First-principles data

When La1 Sb1 Sc1 in P4/nmm is calculated with r2SCAN+rVV10, the D(E_F) is 0.56 per eV per atom.

When Co1 Pt2 in P-3m1 is calculated with r2SCAN, the D(E_F) is 0.84 per eV per atom.